Q: What does r²SCAN give for the (112̄0) surface of lithium niobium oxide (LiNbO₂) (space group #160) (5.8 Å thin film)?
A: The ionization potential is 3.01 eV.

Task: estimate the optB88-vdW result for the (010) surface of In2B2As3Sb (space group Cm) (9.3 Å film).
Answer: ionization potential 4.74 eV

Q: What does r²SCAN+rVV10 give for the (0001) surface of cadmium oxide (CdO) (space group #194) (11.8 Å thin film)?
A: The ionization potential is 5.36 eV.

Task: estimate the r²SCAN result for the (112̄0) surface of potassium chromium sulfide (KCrS₂) (space group #164) (7.2 Å thin film).
Answer: ionization potential 3.62 eV

Task: estimate the HISS result for the (100) surface of Cd2HgTe3 (space group Pmn21) (9.2 Å film).
Answer: ionization potential 5.87 eV

Task: estimate the r²SCAN+D3(BJ) result for the (010) surface of InAl3P2As2 (space group Cm) (8.0 Å film).
Answer: ionization potential 5.71 eV

Q: What does GGA-PBEsol give for ordered PbSe₀.₅Te₀.₅ (110) (space group #31) (12.6 Å thin film)?
A: The ionization potential is 4.56 eV.

Task: estimate the r²SCAN result for the (010) surface of calcium zirconium oxide (Ca₂ZrO₄) (space group #55) (9.8 Å thin film).
Answer: ionization potential 5.21 eV

Q: What does SCAN+rVV10 give for a sheet of Hf4PtS10 (space group C2/m) (1 layer)?
A: The ionization potential is 6.57 eV.

Q: What does DFT-LDA give for a free-standing 2D crystal of ordered PbS₀.₅Te₀.₃₇₅Se₀.₁₂₅ (remark: doubtful)?
A: The ionization potential is 4.60 eV.

Q: What does HSE give for ordered InP₀.₇₅Sb₀.₂₅ (112̄0) (space group #160) (6.4 Å thin film)?
A: The ionization potential is 5.41 eV.

Task: estimate the DFT-LDA result for the (100) surface of Pb5STe4 (space group C2/m) (12.9 Å film).
Answer: ionization potential 5.17 eV

Task: estimate the GGA-PBEsol result for the (001) surface of scandium silver telluride (ScAgTe₂) (space group #113) (18.2 Å thin film).
Answer: ionization potential 4.92 eV

Q: What does GGA-PBEsol give for the (100) surface of magnesium silver titanium sulfide (MgAg₂TiS₄) (space group #82) (14.1 Å thin film)?
A: The ionization potential is 6.11 eV.

Q: What does rVV10 give for a free-standing 2D crystal of Pb₃CdSSe₃ (space group #44) (2 monolayers) (remark: doubtful)?
A: The ionization potential is 4.81 eV.

Q: What does r²SCAN give for a K_Li center in a sheet of lithium palladium iodide (Li₂PdI₆) (site fraction 1/8)?
A: The ionization potential is 6.49 eV.

Task: estimate the HISS result for RbAu₂AsS₄ (100) (space group #23) (9.3 Å thin film).
Answer: ionization potential 6.40 eV

Q: What does HSE give for a Zr_Ti (q = 0) center in a sheet of ordered Zr₀.₂₅Ti₀.₇₅Se₂ (36-atom supercell)?
A: The ionization potential is 5.62 eV.

Task: estimate the N12-SX result for Li₂RaGeSe₄ (100) (space group #121) (3.5 Å thin film).
Answer: ionization potential 5.93 eV

Q: What does HSE give for ordered Cd₀.₂Hg₀.₂Zn₀.₆Te (010) (space group #8) (4.4 Å thin film)?
A: The ionization potential is 5.80 eV.

Task: estimate the TASK result for a free-standing 2D crystal of ordered AuBr₀.₅I₀.₅ (space group #101) (1L nanosheet) (remark: doubtful).
Answer: ionization potential 4.91 eV

Q: What does r²SCAN+D3(BJ) give for CaAlAsO (112̄0) (space group #186) (3.9 Å thin film)?
A: The ionization potential is 4.98 eV.

Task: estimate the r²SCAN result for a free-standing 2D crystal of barium rhodium fluoride (BaRh₂F₁₂) (space group #2) (2 monolayers).
Answer: ionization potential 8.87 eV

Q: What does GGA-PBEsol give for the (010) surface of Ba2ThCu2S5 (space group C2/m) (6.1 Å film)?
A: The ionization potential is 3.62 eV.